Crystal & Case & Method & Remark & Shift of the vacuum level by the adsorbate (relative to the adsorbate-free surface) [eV] \\
\hline
OH-terminated α-cristobalite SiO$_2$(101) bearing 4.9 single Si–OH groups per square nanometer & adsorbed product of the step Sn-O-H* + Hf(NMe2)4 → Sn-O-Hf(NMe2)3* + HNMe2 (earlier: SnCl4 binds at O-H and loses Cl as HCl, then H2O replaces the grafted group's Cl with OH, releasing HCl (three times)), surface coverage 0.61 nm⁻² & r2SCAN on r2SCAN+rVV10 geometries & the product may have lower forms & -0.96 \\